Simulation summary

NbZrSi₄C₆ in Pmm2 by MACE-MPA-0 (machine-learned potential) → polycrystalline shear modulus in the Voigt-Reuss-Hill approximation 40.06 GPa, Young's modulus (Voigt–Reuss–Hill average) 112.2 GPa, Voigt-Reuss-Hill Poisson ratio ν_VRH 0.400, longitudinal wave speed cL in a polycrystal 7.500 km/s, S-wave velocity of the polycrystalline material 3.065 km/s, Debye characteristic temperature from elastic data 451.7 K